BaSrPtO3 (C2/m)
functional: MACE-MPA-0 (machine-learned potential)
bulk modulus: 90 GPa

RuGa2Al6 (P-62m)
functional: HSE06
bulk modulus: 100 GPa

MoCo8 (I4/mmm)
functional: PET-OMat-S (machine-learned potential)
bulk modulus: 177 GPa

Ni2SnO4 (Fd-3m)
functional: rigid-ion Morse (force field)
remark: not the ground state
bulk modulus: 162 GPa

Sb2AlAs3 (P-3m1)
functional: PBEsol
bulk modulus: 79 GPa

RbCsZn2As2 (P-3m1)
functional: PBEsol
bulk modulus: 34 GPa

TaTiHfNb3Si4 (Pm)
functional: PET-OMat-S (machine-learned potential)
bulk modulus: 176 GPa

Ti3RuCN3 (Pmm2)
functional: PBEsol
bulk modulus: 286 GPa

In2GaAlSbP3 (Pm)
functional: PET-OMAD-S (machine-learned potential)
bulk modulus: 64 GPa

Ta3WN4 (P-6m2)
functional: PET-OMat-S (machine-learned potential)
bulk modulus: 343 GPa

InAt3 (C2/m)
functional: PET-MAD-S 1.6+D3(BJ) (machine-learned potential)
bulk modulus: 21 GPa

Sc2Al3Ge (R-3m)
functional: HSE06
bulk modulus: 95 GPa

ZnHgSe2 (Cm)
functional: PET-MAD-S 1.6 (machine-learned potential)
bulk modulus: 53 GPa

PtNi2Ge3 (P4/mmm)
functional: PBEsol
bulk modulus: 155 GPa

Hf2SnN (R-3m)
functional: PET-MAD-S 1.6 (machine-learned potential)
bulk modulus: 134 GPa

BeCd2ZnTe4 (R3m)
functional: PET-OMAD-S (machine-learned potential)
bulk modulus: 45 GPa

CsK2AsO4 (I-42m)
functional: PBEsol
bulk modulus: 34 GPa

Nb4VMo (P-3m1)
functional: HSE06
bulk modulus: 192 GPa

Ti4IrAg (P4/mmm)
functional: PBEsol
bulk modulus: 152 GPa

CaLuSeS (R3m)
functional: PET-MAD-S 1.6 (machine-learned potential)
bulk modulus: 75 GPa

KInO2 (P63/mmc)
functional: SevenNet-0 (machine-learned potential)
bulk modulus: 84 GPa

MoCu2Al (P4/mmm)
functional: SevenNet-l3i5 (machine-learned potential)
bulk modulus: 145 GPa

AlSnSeS (Ima2)
functional: PBEsol
bulk modulus: 40 GPa

LaAu2ZnGa (I-4m2)
functional: PBEsol
bulk modulus: 102 GPa